DFT results

Cd2GeSiP4 in I-4, Li on Cd's site, site 2c at 0 0.5 0.25 by r²SCAN with HSE06 band edges → transition level above valence band (0/-1) 0.03 eV, transition level below conduction band (0/-1) 2.05 eV
CaAcAgTe3 in P2_1/m, monoclinic, Ac on the Ca site (AcCa) by r²SCAN+rVV10 with HSE06 band edges → transition level above valence band (+1/0) 1.45 eV, transition level below conduction band (+1/0) 0.03 eV
CdInPSe in R3m, rhombohedral, Se on the P site (SeP) by r²SCAN+rVV10 with HSE06 band edges → transition level above valence band (+1/0) 1.35 eV, transition level below conduction band (+1/0) 0.01 eV
wurtzite GaN in P6_3mc, hexagonal, Si incorporated on the Ga sublattice adjacent to Ca incorporated on the Ga sublattice (SiGa–CaGa) by hybrid DFT (HSE06) → transition level above valence band (+1/0) 0.21 eV, transition level below conduction band (+1/0) 2.99 eV